When the initial uptake of tetrakis(dimethylamido)molybdenum with no inhibitor on bare TiN(100) versus amorphous Al2O3 with 7.2 OH per nm² (precursor at 10 Pa) is calculated with transition-state theory on rev-vdW-DF2//r2SCAN+rVV10 (no better than guessing on published processes) (remark: this method missed its lab check on sticking probabilities; first steps on ideal surfaces, not a film's selectivity; one patch of a glass that a learned potential made; the slab has a lower form; this approach missed its lab check on selectivity; uptake on TiN(100) may be too high), the log10 of the uptake rate on TiN(100) over that on Al2O3 (150 °C) is 0.0, the log10 of the uptake rate on TiN(100) over that on Al2O3 (250 °C) is 0.6 and the log10 of the uptake rate on TiN(100) over that on Al2O3 (350 °C) is 1.9.